Q: What does HISS give for H interstitial near the nitrided SiO₂/4H-SiC interface on the polar faces (0.2 Å into the amorphous SiO2 from interface 2, the C face, (000-1), of 4H-SiC against nitrided SiO2, bonded to 1 N at charge +1, bonded to 1 C at charge -1) (remark: one site in one model; a metastable level in HSE06; includes a wider rearrangement of the stack; its rebonding leaves an atom further out short of a bond; the same calculation in HSE06 missed its lab check)?
A: The E_t − E_v (+1/0), 4H-SiC is 1.91 eV and the E_t − E_v (0/-1), 4H-SiC is 1.92 eV.